ThCr2Si2-type SrCo2P2 in I4/mmm, (101) surface, 3.5 Å film by PBEsol → specific surface energy 1.4 J/m2